Relaxed structures from a DFT study of C on N's site next to interstitial H in Si3N4 (P63/m)

They can include metastable forms and reference structures, such as a clean host or a free molecule. Learned potentials proposed many of the starting structures, and made any amorphous part.

A periodic cell (CHN95Si72, charge +2, net moment 2 μB), relaxed in HSE06:
169
Lattice="0 -13.173 0 11.4082 -6.5865 0 -3.8027 6.5865 11.6245" pbc="T T T"
N 8.625 -15.355 0.726
Si 5.405 -14.686 0.719
Si 10.026 -14.335 0.727
N 5.212 -12.963 0.721
N 1.371 -11.211 0.725
N 8.994 -11.187 0.719
Si -0.217 -10.51 0.725
Si 7.398 -10.5 0.724
N -0.003 -8.792 0.725
N 4.817 -8.763 0.727
N 7.599 -8.785 0.735
Si 1.591 -8.121 0.73
Si 6.219 -7.741 0.728
N 1.422 -6.397 0.734
N 8.964 -6.356 0.748
N 5.177 -4.618 0.728
Si 3.594 -3.911 0.728
N 1.08 -2.23 0.745
N 3.822 -2.197 0.721
Si 2.439 -1.164 0.731
Si 9.179 -8.083 0.775
N 10.385 -17.584 2.183
Si 7.815 -15.841 2.18
N 6.234 -15.132 2.173
N 2.397 -13.381 2.179
N 10 -13.378 2.175
Si 5.185 -12.015 2.173
Si 2.211 -11.655 2.178
Si 9.822 -11.651 2.177
N 3.803 -10.978 2.174
N 6.592 -10.999 2.177
Si 4.013 -9.262 2.181
N 2.424 -8.568 2.184
N 10.041 -8.542 2.213
N 6.194 -6.791 2.182
Si 1.386 -5.434 2.179
Si 8.971 -5.416 2.194
Si 6.01 -5.064 2.183
N 0.004 -4.393 2.179
N 2.79 -4.416 2.181
N 7.594 -4.378 2.194
Si 0.217 -2.675 2.182
N 8.626 -15.346 3.631
Si 5.392 -14.688 3.621
Si 10.029 -14.326 3.631
N 5.208 -12.963 3.625
N 1.374 -11.204 3.63
N 8.984 -11.201 3.63
Si -0.212 -10.498 3.633
Si 7.398 -10.495 3.63
N -0.001 -8.781 3.632
N 4.822 -8.761 3.632
N 7.608 -8.778 3.637
Si 1.59 -8.107 3.634
Si 6.226 -7.74 3.635
N 1.409 -6.381 3.633
N 9.005 -6.373 3.644
N 5.177 -4.614 3.636
Si 3.592 -3.911 3.633
N 1.021 -2.178 3.64
N 3.803 -2.195 3.627
Si 2.422 -1.156 3.634
Si 9.199 -8.098 3.654
Si 5.182 -12.011 5.075
Si 2.211 -11.652 5.084
N 3.801 -10.973 5.078
N 6.588 -10.994 5.081
Si 4.013 -9.258 5.084
N 2.426 -8.555 5.086
N -1.406 -6.79 5.084
N 6.198 -6.789 5.087
Si 1.381 -5.429 5.084
Si 8.985 -5.426 5.094
Si -1.59 -5.065 5.085
Si 6.015 -5.064 5.088
N 0 -4.389 5.087
N 2.785 -4.409 5.086
N 7.605 -4.386 5.092
Si 0.212 -2.673 5.091
Si 7.816 -2.67 5.082
N -1.374 -1.967 5.101
N 6.231 -1.964 5.068
N 2.394 -0.205 5.086
N -1.019 2.179 5.087
N 8.626 -15.349 6.532
N 5.202 -12.959 6.525
N 1.374 -11.202 6.535
N 8.981 -11.204 6.538
Si -0.211 -10.497 6.539
Si 7.395 -10.497 6.536
N 0 -8.781 6.54
N 4.822 -8.758 6.536
N 7.604 -8.781 6.542
Si 1.59 -8.103 6.537
Si 9.195 -8.106 6.548
Si -1.381 -7.742 6.536
Si 6.225 -7.739 6.54
N 1.407 -6.378 6.537
N 9.013 -6.38 6.545
N 5.18 -4.614 6.542
Si 3.594 -3.909 6.538
N 1.021 -2.178 6.544
N 3.805 -2.192 6.533
Si 5.396 -1.511 6.515
Si 2.422 -1.154 6.539
Si 5.168 -12.002 7.976
N 3.792 -10.964 7.976
N 6.583 -10.997 7.986
Si 4.011 -9.254 7.986
N 2.43 -8.546 7.988
N -1.407 -6.794 7.991
N 6.197 -6.792 7.996
Si 1.383 -5.43 7.99
Si -1.591 -5.069 7.991
Si 6.018 -5.064 7.995
N 0 -4.393 7.993
N 2.789 -4.413 7.991
N 7.608 -4.392 7.996
Si 0.211 -2.677 7.994
Si 7.822 -2.674 7.989
N -1.378 -1.982 7.995
N 6.238 -1.954 7.957
N 2.39 -0.205 7.991
Si -2.418 1.154 7.997
Si 2.208 1.522 7.99
N -1.013 2.172 7.991
Si 7.389 -10.509 9.444
N 0.019 -8.783 9.447
N 4.822 -8.768 9.441
N 7.602 -8.792 9.448
Si 1.603 -8.1 9.443
Si -1.363 -7.75 9.439
Si 6.223 -7.749 9.444
N 1.409 -6.377 9.442
N -2.431 -4.625 9.444
Si 3.595 -3.914 9.444
N 1.015 -2.177 9.448
N 3.796 -2.199 9.433
Si -2.212 -1.535 9.447
Si 5.376 -1.496 9.394
Si 2.415 -1.154 9.445
N -2.38 0.19 9.442
N 5.162 0.231 9.421
N 1.374 1.968 9.444
Si -0.208 2.676 9.444
N -2.723 4.356 9.428
N 5.191 -4.601 9.452
Si 5.158 -12.017 10.897
N 3.789 -10.969 10.897
N 6.582 -11.019 10.897
Si 4.014 -9.257 10.896
N 2.438 -8.544 10.894
N -1.414 -6.803 10.897
N 6.19 -6.806 10.898
Si 1.384 -5.429 10.894
Si -1.593 -5.076 10.897
Si 6.019 -5.085 10.898
N -0.002 -4.395 10.896
N 2.787 -4.411 10.896
N 7.623 -4.443 10.899
Si 0.208 -2.677 10.9
N -1.38 -1.984 10.901
C 6.367 -1.782 10.897
H 6.939 -0.836 10.897
N 2.39 -0.207 10.899
Si -2.397 1.121 10.9
Si 2.204 1.518 10.898
N -1.014 2.171 10.898
Si -3.506 3.834 10.899

A periodic cell (CHN95Si72, charge -2), relaxed in HSE06:
169
Lattice="0 -13.173 0 11.4082 -6.5865 0 -3.8027 6.5865 11.6245" pbc="T T T"
Si 1.551 -8.043 0.617
N 8.614 -15.335 0.716
Si 5.408 -14.691 0.746
Si 10.02 -14.322 0.71
N 5.224 -12.97 0.737
N 1.356 -11.23 0.701
N 8.989 -11.197 0.725
Si -0.213 -10.487 0.717
Si 7.394 -10.494 0.738
N -0.02 -8.773 0.667
N 7.607 -8.782 0.738
Si 9.193 -8.101 0.73
N 9.027 -6.374 0.723
N 1.339 -6.331 0.676
N 5.175 -4.634 0.735
Si 3.593 -3.927 0.73
N 1.037 -2.191 0.712
N 3.824 -2.215 0.722
Si 2.446 -1.178 0.712
N 4.79 -8.777 0.785
Si 6.175 -7.779 0.757
N 2.406 -8.409 1.982
Si 2.237 -11.693 2.14
N 10.332 -17.522 2.153
Si 7.839 -15.839 2.183
N 6.249 -15.139 2.194
N 2.441 -13.428 2.159
N 10.015 -13.38 2.169
Si 5.182 -12.004 2.187
Si 9.831 -11.655 2.177
N 3.801 -11.003 2.151
N 6.611 -11.016 2.187
N 10.076 -8.54 2.165
N 6.258 -6.783 2.182
Si 1.389 -5.481 2.196
Si 8.977 -5.416 2.167
Si 6.02 -5.077 2.184
N 0.017 -4.401 2.186
N 2.786 -4.427 2.178
N 7.599 -4.378 2.184
Si 0.24 -2.691 2.175
Si 3.833 -9.257 2.412
N 8.671 -15.34 3.63
Si 5.406 -14.69 3.64
Si 10.115 -14.328 3.627
N 5.219 -12.971 3.638
C 1.225 -11.455 3.636
N 8.998 -11.205 3.628
Si 7.409 -10.488 3.632
Si -0.272 -10.438 3.63
N 0.079 -8.781 3.63
N 4.987 -8.769 3.635
N 7.691 -8.779 3.631
Si 1.815 -8.284 3.633
Si 9.258 -8.093 3.625
Si 6.314 -7.735 3.635
N 1.458 -6.439 3.634
N 9.053 -6.364 3.626
N 5.179 -4.635 3.634
Si 3.595 -3.938 3.636
N 1.042 -2.182 3.634
N 3.827 -2.222 3.638
Si 2.458 -1.172 3.637
H 0.659 0.768 3.637
Si 3.834 -9.258 4.859
Si 5.182 -12.005 5.089
Si 2.238 -11.696 5.133
N 3.801 -11.004 5.124
N 6.611 -11.017 5.077
N -1.391 -6.792 5.084
N 6.254 -6.782 5.088
Si 1.389 -5.481 5.073
Si 8.977 -5.414 5.084
Si -1.577 -5.067 5.08
Si 6.019 -5.076 5.085
N 0.017 -4.401 5.078
N 2.786 -4.427 5.094
N 7.599 -4.376 5.074
Si 0.24 -2.691 5.095
Si 7.838 -2.664 5.076
N -1.331 -1.952 5.085
N 6.247 -1.966 5.088
N 2.442 -0.257 5.117
N -1.076 2.239 5.107
N 2.407 -8.409 5.283
N 8.614 -15.329 6.54
N 5.227 -12.973 6.542
N 8.987 -11.196 6.529
Si -0.209 -10.488 6.543
Si 7.392 -10.492 6.526
N 4.79 -8.782 6.486
N 7.605 -8.779 6.522
Si 9.192 -8.099 6.515
Si 6.171 -7.778 6.513
Si -1.384 -7.733 6.541
N 9.023 -6.371 6.526
N 5.175 -4.63 6.535
Si 3.591 -3.928 6.544
Si 5.406 -1.52 6.54
N 1.359 -11.235 6.572
N -0.017 -8.773 6.591
Si 1.554 -8.043 6.649
N 1.341 -6.331 6.593
N 1.036 -2.193 6.559
N 3.824 -2.217 6.558
Si 2.444 -1.181 6.565
Si 4.007 -9.246 7.936
Si 5.175 -12.01 7.984
N 3.793 -10.976 8.005
N 6.588 -11.001 7.981
N -1.42 -6.78 7.993
N 6.184 -6.8 7.975
Si 1.356 -5.398 8.024
Si -1.6 -5.054 7.988
Si 6.012 -5.08 7.983
N -0.021 -4.363 8.021
N 2.78 -4.406 8.005
N 7.6 -4.387 7.974
Si 0.206 -2.656 8.015
Si 7.813 -2.671 7.987
N 6.231 -1.969 7.999
N -1.375 -1.946 7.964
N 2.404 -0.218 8.012
Si -2.423 1.165 7.976
Si 2.21 1.512 8.013
N -1.023 2.185 7.999
N 2.416 -8.543 8.059
Si 7.386 -10.49 9.433
N 4.814 -8.77 9.429
N 7.597 -8.774 9.414
Si -1.379 -7.736 9.44
Si 6.207 -7.744 9.425
N -2.442 -4.617 9.436
N 5.174 -4.615 9.434
Si -2.222 -1.505 9.403
Si 5.389 -1.513 9.446
N -2.414 0.223 9.425
N 5.21 0.21 9.44
Si -0.208 2.679 9.448
N -2.786 4.42 9.437
N -0.001 -8.776 9.463
Si 1.59 -8.092 9.487
N 1.392 -6.365 9.47
Si 3.59 -3.91 9.454
N 1.011 -2.172 9.47
N 3.803 -2.196 9.458
Si 2.414 -1.162 9.471
N 1.368 1.956 9.465
N -1.39 -1.953 10.829
Si 5.183 -12.015 10.893
N 3.798 -10.981 10.905
N 6.579 -10.991 10.884
Si 4.014 -9.263 10.885
N 2.432 -8.555 10.921
N -1.404 -6.795 10.893
N 6.178 -6.785 10.879
Si 1.369 -5.416 10.921
Si -1.596 -5.063 10.886
Si 6.006 -5.061 10.889
N -0.011 -4.381 10.902
N 2.789 -4.415 10.907
N 7.586 -4.364 10.863
Si 7.811 -2.659 10.89
N 6.23 -1.951 10.898
N 2.395 -0.218 10.92
Si -2.443 1.188 10.872
Si 2.212 1.501 10.912
N -1.024 2.183 10.894
Si 0.202 -2.652 10.96

A periodic cell (CHN95Si72, charge -1, net moment 1 μB), relaxed in HSE06:
169
Lattice="0 -13.173 0 11.4082 -6.5865 0 -3.8027 6.5865 11.6245" pbc="T T T"
N 8.625 -15.342 0.716
Si 5.41 -14.7 0.721
Si 10.031 -14.325 0.719
N 5.244 -12.98 0.721
N 1.377 -11.228 0.691
N 8.991 -11.188 0.716
Si -0.195 -10.496 0.725
Si 7.401 -10.492 0.728
N 0.005 -8.775 0.715
N 7.607 -8.778 0.733
Si 1.589 -8.072 0.708
Si 9.197 -8.1 0.729
Si 6.2 -7.758 0.749
N 1.382 -6.351 0.709
N 9.03 -6.375 0.727
N 5.183 -4.624 0.734
Si 3.601 -3.919 0.725
N 1.03 -2.183 0.716
N 3.819 -2.207 0.714
Si 2.438 -1.173 0.711
N 4.801 -8.769 0.774
Si 2.246 -11.697 2.131
N 3.834 -11.011 2.113
N 2.424 -8.458 2.147
N 10.378 -17.556 2.171
Si 7.826 -15.843 2.174
N 6.237 -15.15 2.178
N 2.407 -13.418 2.165
N 9.987 -13.363 2.165
Si 5.208 -12.021 2.173
Si 9.822 -11.639 2.171
N 6.618 -11.009 2.182
N 10.056 -8.538 2.175
N 6.237 -6.779 2.182
Si 1.379 -5.421 2.175
Si 8.995 -5.419 2.176
Si 6.027 -5.066 2.184
N 0.003 -4.377 2.171
N 2.791 -4.411 2.179
N 7.612 -4.382 2.182
Si 0.224 -2.667 2.176
Si 3.957 -9.279 2.295
N 8.624 -15.33 3.628
Si 5.404 -14.694 3.632
Si 10.021 -14.298 3.627
N 5.234 -12.972 3.633
N 9 -11.19 3.628
C 1.474 -11.07 3.635
Si -0.221 -10.45 3.632
Si 7.412 -10.488 3.631
H 2.232 -10.178 3.634
N 7.656 -8.776 3.634
N -0.014 -8.732 3.63
N 4.92 -8.745 3.634
Si 1.6 -8.082 3.632
Si 9.233 -8.091 3.634
Si 6.288 -7.723 3.636
N 1.394 -6.353 3.633
N 9.033 -6.368 3.632
N 5.184 -4.621 3.635
Si 3.601 -3.918 3.634
N 1.029 -2.18 3.636
N 3.815 -2.204 3.634
Si 2.434 -1.164 3.636
Si 3.958 -9.279 4.973
Si 5.208 -12.021 5.093
Si 2.246 -11.698 5.139
N 6.618 -11.008 5.081
N 2.426 -8.458 5.117
N -1.42 -6.775 5.088
N 6.236 -6.779 5.09
Si 1.379 -5.421 5.09
Si 8.995 -5.419 5.086
Si -1.586 -5.052 5.085
Si 6.026 -5.065 5.087
N 0.004 -4.377 5.092
N 2.791 -4.411 5.09
N 7.612 -4.382 5.081
Si 0.224 -2.667 5.097
Si 7.825 -2.669 5.082
N -1.352 -1.951 5.093
N 6.236 -1.977 5.087
N 2.407 -0.246 5.107
N -1.03 2.203 5.093
N 3.835 -11.011 5.156
N 8.626 -15.34 6.537
N 5.244 -12.979 6.547
N 8.99 -11.187 6.538
Si -0.193 -10.497 6.538
Si 7.399 -10.49 6.535
N 0.007 -8.776 6.545
N 4.803 -8.771 6.495
N 7.607 -8.776 6.535
Si 9.198 -8.099 6.538
Si 6.199 -7.757 6.523
Si -1.374 -7.738 6.533
N 9.028 -6.373 6.536
N 5.183 -4.622 6.537
Si 3.6 -3.919 6.543
Si 5.407 -1.527 6.543
N 1.378 -11.23 6.579
Si 1.591 -8.072 6.556
N 1.383 -6.352 6.555
N 1.029 -2.184 6.558
N 3.818 -2.207 6.553
Si 2.436 -1.174 6.562
Si 5.19 -12.018 7.991
N 3.808 -10.982 8.011
N 6.592 -10.995 7.987
Si 4.02 -9.26 7.955
N 2.433 -8.548 7.995
N -1.405 -6.788 7.987
N 6.192 -6.798 7.982
Si 1.376 -5.418 8.005
Si -1.589 -5.062 7.986
Si 6.02 -5.075 7.987
N -0.003 -4.38 8.006
N 2.788 -4.41 7.997
N 7.611 -4.393 7.984
Si 0.212 -2.668 8.012
Si 7.824 -2.677 7.989
N -1.371 -1.959 7.991
N 6.237 -1.98 7.999
N 2.41 -0.217 8.011
Si -2.412 1.16 7.987
Si 2.221 1.51 8.018
N -1.013 2.182 7.995
Si 7.397 -10.494 9.44
N 0.01 -8.783 9.441
N 4.825 -8.768 9.428
N 7.61 -8.778 9.439
Si 1.602 -8.105 9.445
Si -1.37 -7.743 9.435
Si 6.223 -7.744 9.434
N 1.414 -6.379 9.449
N -2.429 -4.619 9.433
N 5.181 -4.618 9.437
Si 3.597 -3.912 9.448
Si -2.208 -1.514 9.443
Si 5.399 -1.519 9.447
N -2.393 0.212 9.439
N 5.224 0.205 9.446
Si -0.201 2.674 9.446
N -2.777 4.414 9.44
N 1.02 -2.176 9.467
N 3.81 -2.198 9.455
Si 2.425 -1.162 9.466
N 1.379 1.96 9.464
Si 5.195 -12.016 10.898
N 3.809 -10.983 10.904
N 6.591 -10.989 10.893
Si 4.023 -9.267 10.884
N 2.437 -8.566 10.892
N -1.393 -6.8 10.887
N 6.195 -6.79 10.888
Si 1.384 -5.431 10.903
Si -1.584 -5.072 10.878
Si 6.017 -5.064 10.89
N 0.004 -4.392 10.886
N 2.791 -4.411 10.9
N 7.603 -4.379 10.878
Si 0.214 -2.671 10.938
Si 7.818 -2.668 10.892
N -1.373 -1.959 10.891
N 6.235 -1.962 10.901
N 2.395 -0.215 10.916
Si -2.426 1.171 10.886
Si 2.22 1.509 10.912
N -1.014 2.178 10.896
